- V_O–N complex near the a-Al2O3/bixbyite In2O3(001) interface, at a depth of 7.3 Å from interface 1 in bixbyite In2O3: HISS (remark: one site in one model; a metastable level in HSE06; the defect moves or rebonds away from this site; includes a wider rearrangement of the stack; an unsure charge correction; the same calculation in HSE06 missed its lab check) ε(+4/+3) relative to the valence band maximum of bixbyite In2O3 2.32 eV